[MACE-MPA-0 (machine-learned potential)] BGaPSb [P3m1], Sn_P, 1 out of 9: substitution energy = 1.6 eV
[r2SCAN] Cl6K2MnNa [I4/m], Ba_K, 1 out of 6: lattice constant a = 6.945 Å, lattice constant c = 10.63 Å, mean distance from the doped site to its 8 nearest neighbours = 3.316 Å, change in volume per atom = 0.977 %
[HSE06] Ba5Ca (010) surface [Amm2], slab thickness = 8.5 Å (remark: doubtful: it includes the strain energy of another functional's geometry): surface energy = 0.3 J/m2
[HSE06+D3(BJ)] MoNbSSe3 [Pmm2]: density of states within about 0.4 eV of the Fermi level = 0.324 states/eV per atom
[MACE-MPA-0 (machine-learned potential)] CsCO3 [R-3c], neutral O vacancy, 40-atom cell, from the pure elements: formation energy = -0.1 eV
[PBEsol+SOC] MgBePo2 [P-4m2] (remark: doubtful: it includes the strain energy of another functional's geometry): energy of mixing from BePo and MgPo in the F-43m structure = 52.22 meV/atom
[PET-OMat-S (machine-learned potential)] Fe2Al [I41/amd] (remark: doubtful: the cell is unstable against strain in DFT): elastic constant C44 = 103.6 GPa, Poisson's ratio (Hill average) = 0.367
[r²SCAN+SOC] Pd5Se2 [P-1]: density of states within about 0.4 eV of the Fermi level = 0.596 states/eV per atom